DFT results

We ran DFT (LDA) on CrFe2RuTa2 (C2/m, monoclinic) (remark: doubtful: it includes the strain energy of another functional's geometry) and found that its enthalpy of mixing ΔH_mix from the R-3m end members Ta2CrFe3 and Ta2CrRu3 is 5.247 meV per atom.